| formula | space group | method | result |
|---|---|---|---|
| Al3PAsSb | No. 8 | MACE-MPA-0 (machine-learned potential) | formation energy -0.40 eV per atom |
| C2SiN4 | No. 6 | PW91 | theoretical smallest direct gap 2.559 eV |